DFT results

monoclinic MoMnF$_5$ in C2/c, neutral manganese monovacancy (VMn), 28-atom cell | vdW-DF-C09 | net spin moment of the cell: 5 μB | largest spin moment on one atom: 4.523 μB
CoNi2Cu in P4/mmm, (110) surface, 3.5 Å film | DFT (PBEsol) | mean distance to the nearest neighbour: 2.359 Å | distance between the film's outermost nuclei: 1.750 Å | shortest distance between two atoms: 2.322 Å